the reaction RuI2* → RuI* + I* on Ru(0001) by rev-vdW-DF2 => length of the breaking Ru-I bond in the transition state 3.18 Å, magnitude of the TS imaginary frequency with the slab atoms held fixed 44 cm⁻¹, Bader charge on the adsorbate in the transition state (net) -0.28 e, ZPE difference between transition state and initial state 0.00 eV